r²SCAN run on F diffusion in bulk hcp Ru (remark: this method missed its lab check) finished: hopping barrier of interstitial F = 0.55 eV